{"compound": "isolated Ir(ads) on biaxially strained Cu(110) (ε = −3%, compressive)", "method": "r2SCAN+rVV10", "remark": "the adatom is metastable, as it's lower once it enters or rearranges the surface; the adatom is partly embedded, or the surface buckles under it", "distance to the nearest Cu atom (at its lowest site) [Å]": 2.41, "height above the clean surface's outermost atom (at its lowest site) [Å]": 0.63, "Bader charge (at its lowest site) [e]": -0.61, "magnitude of its Hirshfeld spin moment (at its lowest site) [μB]": 0.00}